Na2ScBO4 (I-4) by GGA-PBEsol -> electron band mass 0.54 mₑ